Simulation summary

* substitutional Zn at a site 5.2 Å below the Mo(111) surface: r2SCAN+rVV10 on rescaled rev-vdW-DF2 geometries (remark: the same calculation in rev-vdW-DF2 missed its lab check on pure metals) formation energy of substitutional Zn on the Mo site (referenced to the elemental solids) 0.96 eV
* gas-phase dissociative ionization e⁻ + BCl2(NMe2) → BCl2⁺ + NMe2 + 2 e⁻: PBE0-D3(BJ)//ωB97X-D3(BJ) (remark: not checked against measurements) 0 K thermochemical threshold energy 12.63 eV
* clean TiN(100) surface, reaction BuCHCH2 → C6H11* + H* (by C-H scission, on the surface's metal atoms; BuCHCH2 = 1-hexene), 1.16 nm² cell, gas at 10 Pa: transition-state theory on optB88-vdW//r2SCAN+rVV10 (remark: r2SCAN+rVV10 missed its lab check on sticking probabilities; crowded by its periodic images) Arrhenius Ea of the reaction from the adsorbed state at 250 °C 1.19 eV, log10 of the forward rate constant from the adsorbed state (s⁻¹) at 250 °C 1.3
* aqueous Si–O scission in a SiF₃-OSiH₃ cluster used to model SiO₂ (H2O as the attacking species, F⁻ as the assisting anion), 3 further explicit waters, etchant at 1 mol/L, associative path: ωB97M-V/C-PCM//B3LYP-D4 (remark: this method missed its lab check; the change with temperature is unreliable) decadic logarithm of the Eyring–Polanyi rate per bond in s⁻¹ at 80 °C with etchant at 1 mol dm⁻³ 3.1
* splitting of branched (star) C4* into C* and CCC* on NbSi₂(101̄2) terminated by Si atoms, star-C4: three bare carbon atoms around a fourth: harmonic transition-state theory on rev-vdW-DF2 (remark: this method missed its lab check on barriers; the surface itself rearranges; a lower minimum than the products' lies just after the saddle) log10 of the reverse rate constant in s⁻¹ at 300 °C, per site at unit coverages 5.5
* Zr adatom on Al-terminated D023 Al3Zr(101), ideal cut, lowest-energy termination: RPBE (remark: not checked against measurements; its lowest form is Zr on Al's site plus Al adatom; may include the magnetism of the slab's underside; uses lower magnetic states in which it wasn't relaxed) E_form^eff (T = 300 °C, vs. bulk crystal at exact stoichiometry) 1.51 eV
* a-InGaZnO₄ at a low density of 5.24 g/cm³, O atom (bonded to 2 In and 1 Ga; 3.02 Å from the defect) at an O vacancy holding two H (charge +2; as one H on metal and a hydroxyl; the missing O was bonded to 2 In and 2 Zn; nearest metals Zn at 1.9 Å, Zn at 2.0 Å, In at 2.3 Å, In at 2.7 Å and Ga at 3.5 Å): LAK on r2SCAN geometries (remark: such values missed their lab check; a learned potential made the glass) ¹⁷O C_Q 4.48 MHz
* CoSi₂ (Fm3̄m, No. 225), fluorite-type structure, in tension along [100], other stresses relaxed: DFT (r2SCAN) (remark: run without spin, though a magnetic state lies lower at the highest stress; past the first instability in r2SCAN) true axial stress σt under 30% tensile strain 30.5 GPa, true axial stress σt under 32.5% tensile strain 32.8 GPa, true axial stress σt under 35% tensile strain 34.9 GPa, true axial stress σt under 37.5% tensile strain 36.7 GPa, true axial stress σt under 40% tensile strain 38.2 GPa, true axial stress σt under 42.5% tensile strain 39.5 GPa
* Si (Fd3̄m, No. 227), boron interstitial at the Lomer edge dislocation, Burgers vector 1/2⟨110⟩, line along ⟨110⟩, glide plane (001), core structure: 5/7 ring, one defect per 15.4 Å of line: HSE06 on r2SCAN geometries (remark: the same calculation in r2SCAN missed its lab check; the crystal between the cell's cores is strongly sheared) defect–dislocation binding energy at EF = EV + 0.23 eV, positive for attraction 1.12 eV, defect–dislocation binding energy at EF = EV + 0.93 eV, positive for attraction 2.29 eV
* amorphous SiO2 with 4.1 OH per nm², reaction [C5H9O2]* + MoO2Cl2 → Cl* + [C5H9O2]MoO2Cl at a full inhibitor layer of pivalic acid (bound by tBuCOOH + OH* → C5H9O2* + H2O; 2.8 per nm²), 1.45 nm² cell, gas at 10 Pa: transition-state theory on ωB97M-V//r2SCAN+rVV10 (remark: not checked against measurements; one patch of a glass that a learned potential made; the slab has a lower form; with estimated vibrations) log10 of the forward rate constant from the adsorbed state (s⁻¹) at 400 °C -0.5
* N occupying the oxygen site in amorphous 3:1:2 In-Ga-Zn oxide, at an O site originally bonded to Zn at 1.93 Å, Zn at 1.94 Å, In at 2.05 Å, Fermi level at the conduction band minimum, against ½N2 and ½O2: HISS (remark: a learned potential made the glass; not checked against measurements, and a related check on crystals missed; a single hole may be bound too weakly; one site in one model) formation energy of the defect in the 0 charge state 4.64 eV
* (2×2)-O_hcp/Ru(0001) at θ_O = 0.25, Cl atom (bonded to 3 Ru of the surface) of the adsorbed product of the step TiCl4 → TiCl3* + Cl*, coverage 0.99 per nm²: PBEsol ΔSCF on r2SCAN+rVV10 geometries (remark: not checked against measurements; the product may have lower forms) Cl 2p3/2 XPS chemical shift referenced to Cl bonded to Ti in the free TiCl₄ molecule after addition of the adsorbate-free surface's work function -2.00 eV
* beta-Si₃N₄, Sn_Si defect, charge -2, Sn relaxed off the site, like an interstitial beside a vacancy, no free-carrier scattering, 1e20 defects/cm³: r2SCAN + T-matrix and Boltzmann transport (remark: this method missed its lab check on dopants that give free carriers; the defect's scattering is probably a little low; this method makes the pure crystal's conductivity far too high) lattice thermal conductivity perpendicular to the c axis at 300 K 51.1 W/m·K, phonon thermal conductivity parallel to the c-axis at T = 300 K 87.5 W/m·K
* wurtzite AlN (P6₃mc, No. 186), Nᵢ defect, charge 0, spin 1/2, about Cs symmetry, nucleus: Al with 4 N at 1.83 to 1.88 Å, 1.83 Å from the atom with the most spin: PBEsol on HSE06 geometries quadrupole coupling constant CQ(²⁷Al) 8.68 MHz, net unpaired spin inside the atomic Voronoi polyhedron -0.001 electrons
* a-GaZnO (Ga:Zn = 5:1), Ga atom (neighbours O at 1.84, 1.84, 1.86 and 1.92 Å; nearest metal Ga at 3.03 Å; 3.19 Å from the defect) at an O vacancy (charge +1; the missing O was bonded to 2 Ga and 1 Zn; nearest metals Ga at 1.8 Å, Ga at 2.1 Å, Zn at 2.4 Å, Ga at 2.8 Å and Ga at 3.2 Å): HSE06 on r2SCAN geometries (remark: a learned potential made the glass; this form is never the stable one in HSE06) atomic s spin population ρs in the PAW sphere 0.004 electrons, p-projected spin density integrated over the atomic PAW sphere -0.001 electrons, atomic d spin population ρd within the PAW radius 0.000 electrons
* zinc-blende InP (F4̄3m, No. 216), As_In defect, neutral, 1e20 defects/cm³: PBEsol (partly with r2SCAN force constants) + T-matrix and Boltzmann transport (remark: the same calculation in r2SCAN missed its lab check; from a small supercell, whose images affect the defect strongly) ⟨τph-def⁻¹⟩ at 0.5 THz 0.66 ns⁻¹, ⟨τph-def⁻¹⟩ at 1 THz 24 ns⁻¹, ⟨τph-def⁻¹⟩ at 1.5 THz 110 ns⁻¹, ⟨τph-def⁻¹⟩ at 2 THz 51 ns⁻¹, ⟨τph-def⁻¹⟩ at 3 THz 16 ns⁻¹
* Al₂CuIr (Cmme, No. 67), r2SCAN structure, axes a < c < b: hybrid DFT (HSE06) mean Fermi velocity vF 6.57 ×10⁵ m/s
* t-phase ZrO₂ (space group P42/nmc) with 6.25 cation% Ce, stress-free, one quasi-random Zr30Ce2O64 cell: DFT (LDA) (remark: the same calculation in r2SCAN+rVV10 missed its lab check) mean static k value at fixed strain 38.8, smallest principal value of εr^S (static) 22.0, intermediate principal static κ at fixed strain 45.6, highest principal static k value at fixed strain 48.8
* Al₂O₃ (amorphous, F coverage 7.2 nm⁻²), etch step HBr(g) → Br (on 1 Al) + H (on 1 O) (HBr splitting its H-Br bond, starting over Al and O), 1.11 nm² cell: rev-vdW-DF2//r2SCAN+rVV10 (remark: not checked against measurements; a lower path may exist; a surface atom is also pulled from its site; one patch of a glass that a learned potential made; the surface is metastable, as it has a lower form) barrier height ΔE‡ above the adsorbed pre-reaction complex 0.38 eV, saddle-point energy relative to the separated-reactant asymptote -0.23 eV
* Al(C2H5)2(MeCp) adsorbed on Al/Sc-terminated Al3Sc(111): detailed balance with unit sticking on r2SCAN+rVV10//rev-vdW-DF2 (remark: the same calculation in rev-vdW-DF2 missed its lab check on binding energies) log10 of the thermal desorption rate constant k_des in s⁻¹ at 200 °C 1.5, log10 of the thermal desorption rate constant k_des in s⁻¹ at 300 °C 4.5, log10 of the thermal desorption rate constant k_des in s⁻¹ at 400 °C 6.6
* gaseous pentakis(dimethylamido)tantalum (Ta(NMe2)5), Ta atom (bonded to 5 N), isolated molecule: r2SCAN on r2SCAN+rVV10 geometries Ta Bader charge (ground state) 2.55 e, Bader charge of Ta with the core hole (hole charge included) 2.25 e
* W(110) at a terrace loading of 0.9 F/nm², etch step *WF4 + *F → WF5(g) (the W is an adatom, and takes F from the terrace), 1.13 nm² cell: RPBE//r2SCAN+rVV10 (remark: not checked against measurements; a higher saddle may lie on the way; the open-shell product is less sure) overall activation energy with desorption included, taken as the largest climb from any state to a later one 2.95 eV
* clean monoclinic HfO₂(1̄11) slab, C atom (bonded to 2 H, C and Ga; C-C 1.53 Å, C-Ga 2.00 Å) of intact adsorbed GaEt3, coverage 0.76 per nm²: PBEsol ΔSCF on r2SCAN+rVV10 geometries (remark: its lab check passed, but had no case like this) carbon 1s ionisation energy referred to the adsorbate-free surface's vacuum level after calibration against a single measured line 288.79 eV
* non-crystalline In–Ga–Zn oxide with [In]:[Ga]:[Zn] = 2:2:1, O atom (bonded to 2 In and 1 Ga; 3.56 Å from the defect) at interstitial H (charge -1; as H on metal; nearest metals In at 1.7 Å, In at 3.1 Å, In at 3.2 Å, Ga at 3.4 Å and Ga at 3.5 Å): DFT (r2SCAN) (remark: not checked against measurements; a learned potential made the glass; usually not the lowest form at this charge; includes a lasting rearrangement of the glass; without the cell's charged background, about 0.2 eV higher per unit of positive charge; with the core hole its sign may differ) initial-state ΔBE(O 1s) vs. the O mean in the defect-free film 0.65 eV, initial-state O 1s core-level shift (CLS) from the same atom's binding energy in the pristine structure 0.06 eV
* gas-phase reaction RuO4 + Si(OH)2(OSiH3)2 → RuO3(OSi(OH)(OSiH3)2)(OH), second reactant: a molecular model of a geminal silanol; surface modeled: silica: ωB97X-D3(BJ) Δ‡S at 298 K and 1 bar (singlet PES, referenced to separated reactants) -164.1 J/(mol K), ZPE(TS) − ΣZPE(isolated reactants) for the singlet path -5.3 kJ mol⁻¹
* SiMe3(NMe2) adsorbed on bare hexagonal La2O3(0001), coverage 0.83 per nm², intact: r2SCAN+rVV10 adsorbate charge state from Bader charge analysis (net charge, electron gain negative) -0.02 e, VL shift upon adsorption -0.46 eV
* wurtzite AlN with 8.33% In on the cation sublattice, the In atoms occupying only every other basal plane, stress-free, Al44In4N48 cell, uniform polarization reversal through the layered hexagonal structure: DFT (PBEsol) (remark: not checked against measurements) ΔEsw (switching barrier) 247.5 meV per formula unit, energy of the switched state relative to the initial state, with the dopant sites unchanged 0.0 meV per formula unit, half the switched polarization along c 132.0 μC/cm²
* non-crystalline In–Ga–Zn oxide with [In]:[Ga]:[Zn] = 10:1:1, O atom (bonded to 5 In; to 4 In without the defect; 3.86 Å from the defect) at interstitial H (charge +1; as a hydroxyl; nearest metals Ga at 2.4 Å, In at 2.6 Å, In at 2.9 Å, In at 3.1 Å and In at 3.3 Å): LAK on r2SCAN geometries (remark: such values missed their lab check; a learned potential made the glass; includes a lasting rearrangement of the glass; the sign means little, as η is near 1) ¹⁷O C_Q 1.37 MHz
* intermediate in the aqueous cleavage of the Ti-N bond of Ti(OH)3-NHTi(OH)3 (a cluster model of the oxidised surface of a nitride of Ti) by HF with H3O⁺, 3 further explicit waters, etchant at 1 mol/L, its parts already together, a path on which the metal first binds the new group; at this point: with the bond whole and a new group other than water on the metal: ωB97M-V/SMD//B3LYP-D4 Ti-N Wiberg bond order (bond to the leaving group) 0.62, IAO charge on the central Ti atom 1.58 e, partial charge on the leaving nitrogen from intrinsic atomic orbital analysis -0.93 e, Wiberg bond order (WBO) of the new titanium–fluorine bond 0.72
* 3C-SiC (F4̄3m, No. 216), Ptᵢ migration, path: the lowest for long-range travel, charge 0: DFT (PBEsol) (remark: not checked against measurements) lowest eigenvalue of the saddle-point elastic dipole tensor relative to the orientation-averaged ground state (positive for lattice expansion) -11.1 eV, ΔP2 (ΔP1 ≤ ΔP2 ≤ ΔP3), principal values of the saddle-point elastic dipole minus the orientation-averaged ground-state dipole, positive = expansive -6.0 eV, highest principal value of the activation elastic dipole tensor (saddle point minus orientation-averaged ground state, positive for expansion) 18.6 eV
* SiO₂ on Si₀.₅Ge₀.₅(001) pseudomorphic to Si, Ge atom (bonded to 1 B at 2.07 Å, 2 Si at 2.43 to 2.44 Å and 1 Ge at 2.44 Å; bonded to the added B; 2.0 Å into the Si0.5Ge0.5 from the interface) at a Si dangling bond (backed by two Si and one Ge, a centre of the Pb family) with B in place of the Si (charge -1; spin moment 1 μB; 1.1 Å into the Si0.5Ge0.5 from the interface) in a stack: PBEsol ΔSCF on HSE06 geometries (remark: atoms' shifts narrowly missed their lab check; one small model of the interface; the alloy is an ordered stand-in) Ge 2p core-level shift in the initial-state approximation, relative to the average for atoms inside the Si₀.₅Ge₀.₅ in the absence of the defect -0.54 eV, total Ge 2p BE shift minus its initial-state part (ref. mean line inside defect-free Si₀.₅Ge₀.₅) 0.07 eV
* reactant complex of the gas-phase oxidative addition Ru(dmbd)(CO)2 + CH3OH → RuH(CH3O)(dmbd)(CO)2, singlet; dmbd: 2,3-dimethylbutadiene: r2SCAN-D4//ωB97X-D3(BJ) (remark: not checked against measurements) ΔH(298 K) relative to separated reactants -69.9 kJ mol⁻¹